- (11-20) PtAuSn2 surface (P-3m1, no. 164), 8.6 Å thick: PBE theoretical bandgap 0.00 eV